Calculated properties

When trigonal ordered Cd₀.₅Zn₀.₅S [P3m1, #156] is calculated with r²SCAN, the V/N is 22.4 Å³ per atom.
We ran r²SCAN+rVV10 on hexagonal La₃ScSb₅ [P6₃/mcm, #193] and found that its V/N is 28.5 Å³ per atom.
When monoclinic PaSnSe₃ [P2₁/m, #11] is calculated with r²SCAN+rVV10, the V/N is 32.7 Å³ per atom.
When cubic Co₂GeS₄ [Fd3̄m, #227] is calculated with r²SCAN, the V/N is 16.4 Å³ per atom.
We ran r²SCAN on monoclinic Pd₄InBi [C2/m, #12] and found that its V/N is 17.7 Å³ per atom.
We ran r²SCAN on CaMgTaN3 [P21/m] and found that its V/N is 11.9 Å³ per atom.
We ran r²SCAN on monoclinic Na₂LiPdF₆ [P2₁/c, #14] and found that its V/N is 11.6 Å³ per atom.
We ran r²SCAN on monoclinic Ba₅Ag₂Zn₅ [C2/m, #12] and found that its V/N is 32.8 Å³ per atom.
When monoclinic TlHgAuS₂ [P2/c, #13] is calculated with r²SCAN+rVV10, the V/N is 25.1 Å³ per atom.
We ran r²SCAN+rVV10 on RbKCuCl4 [P21/m] and found that its V/N is 27.4 Å³ per atom.
When orthorhombic LiAg₂BrCl₂ [Cmc2₁, #36] is calculated with r²SCAN+rVV10, the V/N is 23.7 Å³ per atom.
We ran r²SCAN on tetragonal HfTaGe [I4/mmm, #139] and found that its V/N is 18.2 Å³ per atom.
We ran r²SCAN on monoclinic Y₆FePd₂ [P2₁/c, #14] and found that its V/N is 26.3 Å³ per atom.
When Nb12WAl3 [Pmmm] is calculated with r²SCAN, the V/N is 17.5 Å³ per atom.
We ran r²SCAN+U on Ca2CoRhO6 [P-1] and found that its V/N is 11.2 Å³ per atom.
When monoclinic Li₄PtSiO₆ [C2, #5] is calculated with r²SCAN, the V/N is 8.4 Å³ per atom.